Simulation summary

Calculations on PdTe₄ (C2/m) with rev-vdW-DF2 yield a net magnetization of 0.00 Bohr magnetons per atom.

With r2SCAN, we obtain for NaYNiWO6 (P21) a net magnetization of 0.00 Bohr magnetons per atom.